First-principles data

Task: estimate the HSE06 result for a neutral phosphorus monovacancy (site 1 of 3) in Al7 As1 P6 [Imm2] (28-atom cell).
Answer: calculated energy of the lowest unoccupied state relative to the highest occupied state 0.000 eV

Q: What does HSE06 give for Al2 As3 B1 [I-4m2]?
A: The calculated bandgap is 1.50 eV.

Q: What does PBEsol give for intermetallic Ba2PtNi [R3m]?
A: The volume per atom is 33.4 Å³/atom.

Task: estimate the PBEsol result for a (10-10)-oriented surface of intermetallic Mg5Bi [R32] (6.4 Å film).
Answer: work function 3.48 eV

Task: estimate the rVV10 result for YGaI2Cl2 [P-1].
Answer: bulk elastic modulus 15 GPa

Task: estimate the PBEsol result for a (1 0 0)-oriented surface of intermetallic MoRh2Cu [I4/mmm] (7.7 Å film).
Answer: surface energy σ 2.81 J m-2

Task: estimate the HSE06 result for Sr4Fe3IrSi4 (strontium iron iridium silicide) [P-4m2].
Answer: average DOS within approximately ±0.4 eV of the Fermi level 0.460 states/eV per atom

Q: What does LDA give for a (11-20)-oriented surface of Al4 As3 P1 [P3m1] (4.0 Å film)?
A: The valence band maximum below the vacuum level is 5.82 eV.

Task: estimate the HSE12s result for Sc5SnTe5 [C2/m].
Answer: calculated bandgap 0.00 eV

Q: What does PBEsol give for a (10-10)-oriented surface of Mg1 Pb3 S2 Se2 [R-3m] (3.6 Å film)?
A: The valence band maximum below the vacuum level is 4.44 eV.

Task: estimate the r2SCAN result for the (110) surface of TiNb2Cu [P4mm] (6.9 Å film).
Answer: calculated bandgap 0.00 eV

Task: estimate the rev-vdW-DF2 result for a nitrogen-for-oxygen substitution in Lu5Sn3O (lutetium tin oxide) [Fmmm] (1 in 4).
Answer: average DOS within approximately ±0.4 eV of the Fermi level 0.564 states/eV per atom